{"compound": "rocksalt CTa", "system": "uniaxially strained by +3% along [001], zero transverse strain", "method": "GGA-PBEsol", "remark": "doubtful", "E_strain [meV atom⁻¹]": 22.89}
{"compound": "Mg₂O₃Zn", "space_group": "I4/mmm, tetragonal", "system": "-0.75% biaxial strain parallel to (001)", "method": "SevenNet-0 (machine-learned potential)", "E_strain [meV atom⁻¹]": 0.909, "average in-plane normal stress (+ tensile, − compressive) [GPa]": -2.007}